DFT results

crystal	symmetry	experimental value	functional	remark	formation energy [eV per atom]
La₂Rh₂Cd intermetallic	P4/mbm	-	RPBE	-	-0.64
beta-Ge3N4	P63/m	Ge3N4 (phase not stated): formation enthalpy -15.7 kcal/mol (298 K)	PBE	doubtful: it includes the strain energy of another functional's geometry	0.07
LuGa₂AlO₆ (lutetium gallium aluminum oxide)	Cm	-	SevenNet-l3i5+D3(BJ) (machine-learned potential)	doubtful: it relaxed to a cell whose proportions differ from the given one's by over 8%	-2.60
OSb₂Se₂	P4/nmm	-	PBE+D4	-	-0.51
K2AuF5	Cmcm	-	LDA	-	-2.13
ZrTe (zirconium telluride)	F4̄3m	-	revTPSS	-	-0.01
GaGe₂Sb₃Se₈	C222	-	SCAN	doubtful: it includes the strain energy of another functional's geometry	-0.14
NaPbAs	P4/nmm	-	PBE+D3(BJ)	-	-0.10
Mg₅Zn₂S₇ (magnesium zinc sulfide)	Immm	-	r2SCAN	-	-1.39
BaKNbO₆Zr	F4̄3m	-	LDA	doubtful: it includes the strain energy of another functional's geometry	-3.30
Cl₃Co₂I₃	Amm2	-	PBE	doubtful: it includes the strain energy of another functional's geometry	-0.41
Na2WF4Cl2	P4/mmm	-	PET-MAD-S 1.6 (machine-learned potential)	doubtful: it relaxed to a cell whose proportions differ from the given one's by over 8%	-1.89
CsRbHfI₆ (cesium rubidium hafnium iodide)	F4̄3m	-	LDA	doubtful: it includes the strain energy of another functional's geometry	-1.58
MoSnTe₄ (molybdenum tin telluride)	P3m1	-	r2SCAN	doubtful: it includes the strain energy of another functional's geometry	0.00
CdZn3SeTe3	P3m1	-	PBE	-	-0.49
CrMn₂Sn intermetallic	Fm3̄m	-	PET-OMat-S (machine-learned potential)	-	0.19